Simulation summary

rhombohedral bismuth ferrite in R3c, no. 161, neutral Bi-site vacancy ($\mathrm{V_{Bi}}$), periodic cell with 30 atoms by DFT (r2SCAN) -> mean outward shift of the defect site's first shell of neighbours 0.264 Å, largest shift of a host atom 0.348 Å
α-germanium telluride in R3m, no. 160, neutral Ge-site vacancy ($\mathrm{V_{Ge}}$), periodic cell with 32 atoms by DFT (PBE) -> mean outward shift of the defect site's first shell of neighbours 0.024 Å, largest shift of a host atom 0.146 Å